the Fe-Pt compound Fe3Pt (space group I4/mmm) was studied in r2SCAN, where its d ln μ/d ln V of the magnetic moment μ equals 0.51 and its bulk modulus −V(∂P/∂V) equals 178 GPa. Within r2SCAN, the V-Pd-Al compound VPd9Al2 (space group P4/mmm) is found to have a d ln μ/d ln V of the magnetic moment μ of 4.74 and a bulk modulus −V(∂P/∂V) of 181 GPa.